First-principles data

With PBEsol on HSE06 geometries, we obtain for Lu replacing Hf complexed with Sn replacing Hf in monoclinic hafnium oxide (#14) (charge 0, spin 1/2, about C1 symmetry, nucleus: O with 3 Hf at 2.15 to 2.21 Å and 1 O at 2.24 Å, with the most spin) an a_iso(¹⁷O) of -33.5 MHz, an anisotropic part b of the ¹⁷O hyperfine interaction (A∥ = a_iso + 2b) of -70.1 MHz, a ¹⁷O CQ of -6.64 MHz and a Voronoi atomic spin population ρ of 0.448 electrons. With r²SCAN on HSE06 geometries, we obtain for Sr replacing Hf complexed with an O monovacancy in ordered Hf₀.₅Zr₀.₅O₂ (#7) (polar orthorhombic phase, Hf and Zr in alternate (001) planes, charge +1, spin 1/2, on the O site with 2 Hf and 1 Zr at a mean 2.11 Å, about C1 symmetry, nucleus: O with 2 Zr at 2.07 to 2.09 Å, 1 O at 2.20 Å, 1 Sr at 2.65 Å and 1 Hf at 2.83 Å, with the most spin) (remark: this charge is never the stable one; in a test radical the isotropic part was over 25% off the all-electron value) an a_iso(¹⁷O) of -73.8 MHz and an anisotropic part b of the ¹⁷O hyperfine interaction (A∥ = a_iso + 2b) of -73.0 MHz.